With PET-OMAD-S (machine-learned potential), we obtain for tetragonal B₅PAs₂Sb₂ (I4̄m2) a ΔEf of 0.1 eV atom⁻¹.
With HSE06+D3(BJ), we obtain for C2H8ClNOSn (P-1) a cell volume per atom of 12 Å³/atom.